Within ωB97X-D3(BJ), gaseous N2H2 (name: diazene) is found to have a Hirshfeld charge on each NH group of 0.00 e.
Within PBE0-D3(BJ), gaseous GeMe(OMe)3 is found to have a Ge-C distance (centre to ligand) of 1.914 Å, a shortest Ge-O distance (centre to ligand) of 1.756 Å, a longest Ge-O distance (centre to ligand) of 1.771 Å, an intrinsic atomic orbital charge on the central Ge of 1.53 e and a Bader charge on the central Ge of 2.25 e.
Within HSE06, substitutional Si on the Ga site complexed with a N vacancy defect (SiGa–VN) in alpha-GaN (spin state with total moment 0 μB for defect charge +2 and 1 μB for defect charge +1) (remark: the pair isn't bound at some charges; such energies were too low in their lab check) is found to have a vertical emission energy if radiative (electron capture at charge +2) of 0.26 eV, a vertical photoionization energy (electron release from charge +1) of 1.58 eV, a vertical emission energy if radiative (hole capture at charge +1) of 1.64 eV and a vertical photoionization energy (hole release from charge +2) of 2.96 eV.
Within r2SCAN, substitutional Sn on the Ge site (SnGe) in hexagonal GeO₂ is found to have a Bader charge of the Sn atom (defect charge 0) of 2.53 e.
Within r2SCAN, Si on Al's site next to interstitial H in α-Al2O3 (R-3c) (charge -1, C3 symmetry, atom: the defect's Si, with 1 H and 3 O as neighbours) is found to have an on-site force constant (stiffest axis, with all other atoms held) of 33.5 eV/Å², an on-site force constant (middle axis, with all other atoms held) of 20.6 eV/Å² and an on-site force constant (softest axis, with all other atoms held) of 20.5 eV/Å².
Within r2SCAN+rVV10//rev-vdW-DF2, adsorbed ZnF₂ on Ru(0001) (remark: the same calculation in rev-vdW-DF2 missed its lab check) is found to have an adsorption energy (negative if bound) of -2.29 eV and a formation energy (against Zn(s), HF(g) and H2(g)) of -1.71 eV.
Within B2GP-PLYP-D3(BJ)//ωB97X-D3(BJ), the gas-phase dissociative electron attachment e⁻ + Si(vinyl)3 → Si(vinyl)2⁻ + C2H3 (remark: not checked against measurements) is found to have a thermochemical threshold energy at 0 K of 2.06 eV.
SiH3SiH2 adsorbed on Mo(110) precovered with 10.7 O per nm² (1.12 nm² cell) was studied in optB88-vdW//rev-vdW-DF2 (remark: the same calculation in rev-vdW-DF2 missed its lab check on clean surfaces; the layer rearranges into a higher form than its reference, and a lower one may exist; an adsorbed state may be short-lived; the layer has a lower arrangement that the search missed), where its formation energy (against SiH4(g) and H2(g)) equals -1.27 eV and its change in adsorption energy from the clean surface (positive if weaker) equals 0.82 eV.
the gas-phase dissociation Mn(OH)(CO)3⁺ → Mn(OH)(CO)2 + CO⁺ was studied in ωB97M-V//ωB97X-D3(BJ) (remark: not checked against measurements; far from the other functionals; a ground state's spin is unsure), where its dissociation energy at 0 K equals 8.39 eV.
Within LAK on r2SCAN geometries, a Ga atom (bonded to 4 O; 3.86 Å from the defect) at interstitial H (charge -1; as H on metal; nearest metals Ga at 1.6 Å, Zn at 2.0 Å, In at 2.7 Å, Zn at 3.0 Å and Zn at 3.3 Å) in amorphous In-Ga-Zn oxide (In:Ga:Zn = 4:2:3) (remark: such values missed their lab check; a learned potential made the glass; usually not the lowest form at this charge) is found to have a quadrupole coupling C_Q of ⁷¹Ga of 9.9 MHz.
Within r2SCAN+rVV10, polar o-ZrO₂ with 6.25% of the cations replaced by Si (film constrained in plane to the (111) net of the polar phase, biaxially strained by 0%, own lowest-energy orientation, alloy modeled by one Zr₃₀Si₂O₆₄ SQS) is found to have a volume per cation site of 33.78 Å³ and a mean in-plane stress (positive if tensile) of -0.9 GPa.
the gas-phase dissociative ionization e⁻ + WF5Cl → WF5⁺ + Cl + 2 e⁻ was studied in CCSD(T)//ωB97X-D3(BJ) (remark: not checked against measurements; some of this molecule's thresholds have a large triples correction), where its thermochemical threshold energy at 0 K equals 12.32 eV.
Within r2SCAN, TaN (P6̄m2, No. 187) (WC-type crystal, [101̄1] tensile test, cell otherwise free to relax) is found to have a strain energy (at 1% tensile strain) of 1.9 meV/atom, a strain energy (at 2.5% tensile strain) of 11.6 meV/atom, a strain energy (at 5% tensile strain) of 43.9 meV/atom, a strain energy (at 7.5% tensile strain) of 92.0 meV/atom, a strain energy (at 10% tensile strain) of 150.2 meV/atom and a strain energy (at 11.7% tensile strain) of 193.0 meV/atom.
Within r2SCAN, substitutional F on the O site complexed with an interstitial F atom (F_O–Fᵢ) in low quartz (SiO₂) (most stable configuration of each charge state) (remark: not checked against measurements) is found to have a relaxation volume (charge 0) of 31.8 Å³, a slope of the formation energy with tensile biaxial strain in the (001) plane (charge 0) of -144 meV/%, a slope of the formation energy with tensile strain under uniaxial stress along [100] (charge 0, minimum over orientations) of -90 meV/% and a slope of the formation energy with tensile strain under uniaxial stress along [100] (charge 0, maximum over orientations) of -29 meV/%.
Within r2SCAN, an O atom (bonded to 1 In and 2 Ga; 2.95 Å from the defect) at interstitial H (charge -1; as H on metal; nearest metals In at 1.8 Å, Ga at 2.1 Å, Ga at 3.1 Å, Ga at 3.4 Å and Ga at 3.7 Å) in amorphous indium gallium oxide with an atomic In:Ga ratio of 1:2 (remark: such values missed their lab check; a learned potential made the glass; usually not the lowest form at this charge) is found to have a quadrupole coupling C_Q of ¹⁷O of 4.96 MHz and a field-gradient asymmetry η of 0.70.
Substitutional W on the In site complexed with a Ga vacancy defect (WIn–VGa) in InGaZnO₄ (P2/m, No. 10) (Ga and Zn ordered in rows, charge +1, spin 1/2, on the In site with 6 O at a mean 2.19 Å, about C1 symmetry, nucleus: W with 7 O at 1.79 to 2.41 Å, part of the defect, 4.52 Å from the atom with the most spin) was studied in r2SCAN on HSE06 geometries (remark: not fully relaxed), where its net spin on the atom (in its Voronoi cell) equals 0.000 electrons.
Substitutional Re on the Co site (ReCo) in CoSi (P2₁3, No. 198) was studied in r2SCAN (remark: it's magnetic in only some functionals), where its relaxation volume (216-site supercell) equals 9.3 Å³, its distance from the defect atom to the nearest Si atom equals 2.34 Å, its displacement of the Re defect atom from the center of its site equals 0.06 Å and its Bader charge of the Re defect atom equals -1.16 e.
Within transition-state theory on rev-vdW-DF2//r2SCAN+rVV10 (no better than guessing on published processes), the initial uptake of tetrakis(dimethylamido)hafnium after the inhibitor pivalic acid (100 Pa; a full layer wherever it stays) on clean Cu(111) vs. amorphous SiO₂ with 4.1 OH/nm² (precursor gas at 10 Pa) (remark: this method missed its lab check on sticking probabilities; first steps on ideal surfaces, not a film's selectivity; one patch of a glass that a learned potential made; the slab has a lower form; this approach missed its lab check on selectivity; uptake on Cu(111) is rough; uptake on SiO2 may be too high) is found to have a log10 of the uptake rate on Cu(111) over that on SiO2 (150 °C) of -12.7.
the aqueous oxidation of the Si-Si bond of SiH3-SiH3 (a cluster model of silicon) by peracetic acid with HF (3 extra waters included explicitly, relative to the preassociated etchant at 1 M, single-step oxidation path) was studied in LC-ωPBE-D3(BJ)/SMD//B3LYP-D4 (remark: this method missed its lab check), where its Gibbs energy barrier at 25 °C (largest rise from the reactants or any minimum reached first) equals 135.1 kJ/mol and its log10 of the Eyring rate per bond in s⁻¹ (25 °C, 1 mol/L of preassociated etchant) equals -10.9.
a neutral Fe atom interacting with a neutral Ga atom in vacuum (lowest-energy state found, zero impact parameter, as a function of c.m. collision energy) was studied in scalar-relativistic Hartree-Fock (remark: not checked against measurements), where its distance of closest approach (at 1000 eV) equals 0.535 Å and its distance of closest approach (at 3000 eV) equals 0.3809 Å.
Within transition-state theory with Eckart tunneling on ωB97M-V//ωB97X-D3(BJ), the gas-phase ligand exchange Pt(acac)2 + AlCl3 → Pt(acac)Cl + Al(acac)Cl2 (acac: acetylacetonate) (remark: not checked against measurements; the pair may be trapped as a complex) is found to have a log10 of the reaction probability per collision (100 °C, high-pressure limit) of -7.4, a log10 of the reaction probability per collision (200 °C, high-pressure limit) of -7.0, a log10 of the reaction probability per collision (300 °C, high-pressure limit) of -6.8 and a log10 of the reaction probability per collision (400 °C, high-pressure limit) of -6.6.
Within r2SCAN+rVV10, wurtzite Al0.75Sc0.25N with Ti on 8.33% of the cation sites and C on 8.33% of the anion sites (stress-free, one quasi-random Al32Sc12Ti4C4N44 cell) is found to have a longitudinal sound speed along c at open circuit of 8.91 km/s.
Within ωB97M-V//ωB97X-D3(BJ), the gas-phase dissociative electron attachment e⁻ + AsH2Ph → AsHPh + H⁻ (remark: not checked against measurements) is found to have a thermochemical threshold energy at 0 K of 2.18 eV.
Within rev-vdW-DF2, CH₃C(C)CH₂ on the Al-terminated (110) surface of Al₃Ta (remark: this method missed its lab check) is found to have a formation energy (against CH4(g) and H2(g)) of 4.06 eV.
An Al vacancy defect (VAl) in Al₃Hf (I4/mmm, No. 139) (tetragonal D0_22-ordered, space group I4/mmm (No. 139)) was studied in RPBE (remark: the same calculation in r2SCAN missed its lab check on diffusion in compounds), where its migration barrier (in the basal plane) equals 1.09 eV, its activation energy of diffusion, formation plus migration (in the basal plane, stoichiometric crystal at 300 °C) equals 3.02 eV, its migration barrier (along c) equals 1.10 eV and its activation energy of diffusion, formation plus migration (along c, stoichiometric crystal at 300 °C) equals 3.03 eV.
gaseous cyclo[C(CH3)(SiH3)CHCHCHCH] (10 Pa in N₂ diluent (100 Pa)) was studied in unimolecular rate theory on ωB97M-V//PBE0-D3(BJ) (remark: this method missed its lab check on main-group rates; faster routes may be missing), where its log10 of an upper bound on the total one-step unimolecular decomposition rate in s⁻¹ (100 °C) equals -19.6, its log10 of an upper bound on the total one-step unimolecular decomposition rate in s⁻¹ (200 °C) equals -11.4, its log10 of an upper bound on the total one-step unimolecular decomposition rate in s⁻¹ (300 °C) equals -6.1, its log10 of an upper bound on the total one-step unimolecular decomposition rate in s⁻¹ (400 °C) equals -2.3 and its temperature at which an upper bound on the total one-step unimolecular decomposition rate reaches 0.01 s⁻¹ equals 410 °C.
a neutral B atom interacting with a neutral Ne atom in vacuum (lowest-energy state found, with respect to the isolated atoms) was studied in scalar-relativistic PBE0 (remark: not checked against measurements), where its interaction energy (0.25 Å apart) equals 793.2 eV, its interaction energy (0.3 Å apart) equals 555.7 eV, its interaction energy (0.35 Å apart) equals 409.1 eV, its interaction energy (0.4 Å apart) equals 300.6 eV, its interaction energy (0.45 Å apart) equals 220.2 eV and its interaction energy (0.5 Å apart) equals 161.2 eV.
Within ωB97M-V/SMD//B3LYP-D4, the first transition state in the aqueous cleavage of the Ge-H bond of Ge(SiH3)F2-H (a cluster model of SiGe) by HF (3 further explicit waters, etchant at 1 mol/L, associative path; at this point: Ge-F forms and H transfer) is found to have a Ge-H Wiberg bond order (bond to the leaving group) of 0.92, an intrinsic atomic orbital charge on the central Ge of 1.11 e, an intrinsic atomic orbital charge on the leaving H of -0.08 e and a Ge-F Wiberg bond order (forming bond) of 0.17.
wurtzite AlN co-doped with Ca (8.33% of cation sites) and Si (8.33% of cation sites) ((0001) layer biaxially strained by +1%, one Al₄₀Ca₄Si₄N₄₈ quasirandom cell, no configurational averaging) was studied in LDA (remark: not checked against measurements), where its lattice constant a equals 3.155 Å and its lattice constant c equals 4.963 Å.
Nb₄B₃C₂ (Cmcm, No. 63) (r²SCAN meta-GGA geometry, axes labelled b, a, c from longest to shortest) was studied in PBEsol + Boltzmann transport with a constant mean free path (remark: not checked against measurements), where its transverse orbital magnetoresistance Δρ/ρ (averaged over three axes, with field times mean free path at 100 T nm) equals 4.3 %, its transverse orbital magnetoresistance Δρ/ρ (averaged over three axes, with field times mean free path at 1000 T nm) equals 86 %, its longitudinal orbital magnetoresistance Δρ/ρ (averaged over three axes, with field times mean free path at 100 T nm) equals 2.2 % and its longitudinal orbital magnetoresistance Δρ/ρ (averaged over three axes, with field times mean free path at 1000 T nm) equals 22 %.
Within transition-state theory on ωB97M(2)//PBE0-D3(BJ), the gas-phase reaction TeH(OEt) → TeH2 + MeCHO (remark: not checked against measurements) is found to have a log10 of the high-pressure rate constant in s⁻¹ (200 °C) of -15.6, a log10 of the high-pressure rate constant in s⁻¹ (300 °C) of -10.5 and a log10 of the high-pressure rate constant in s⁻¹ (400 °C) of -6.9.
Within r2SCAN-D4//ωB97X-D3(BJ), gaseous Ir(acac) (name: (acetylacetonato)iridium) (remark: not checked against measurements) is found to have a vertical ionization energy of 6.88 eV, an adiabatic ionization energy of 6.85 eV and a vertical electron affinity of 0.53 eV.